elementary step cyclo[C(CH3)CH2CH2CH2CH2]* → cyclo[C(CH3)CH2CH2CH2CH]* + H* on the Ru(0001) surface by r2SCAN+rVV10//rev-vdW-DF2 (remark: not checked against measurements) => reaction energy for separately adsorbed reactants and products -0.86 eV